First-principles data

According to r²SCAN+rVV10 with HSE06 band edges, the cubic Cu₃NbS₄(100)/kesterite Cu₂ZnSnS₄(001) interface has a valence band discontinuity ΔE_v (positive if higher in the film) of -1.15 eV and a conduction band discontinuity ΔE_c (positive if higher in the film) of 0.0999 eV.
According to r²SCAN+rVV10 with HSE06 band edges, Fm-3m NaCl(100) on P42/mnm SnO2(100), fit 2 has a valence band discontinuity ΔE_v (positive if higher in the film) of 0.548 eV and a conduction band discontinuity ΔE_c (positive if higher in the film) of 4.38 eV.
At the r²SCAN with HSE06 band edges level, a film of Mo on AlAs(001) (remark: this method failed a lab check: a barrier's change between two contacts on one III–V crystal; this method failed a lab check: a barrier's change between two nitrides or other such compounds on Si or Ge) shows a Schottky barrier height for electrons of 0.837 eV and a Schottky barrier height for holes of 1.16 eV.
At the r²SCAN+rVV10 level, the fcc Cu(111)/TiO₂(110) (P4₂/mnm) interface, coincidence cell 4 (remark: this method failed a lab check: work of separation) shows an interfacial work of separation of 0.905 J m⁻².